Computed values

Calculations on cubic RuAl (110)/hexagonal SrAgP (0001), coincidence cell 3 with r2SCAN+rVV10 (remark: this method failed a lab check: work of separation) yield a work of separation of 2.51 J m⁻².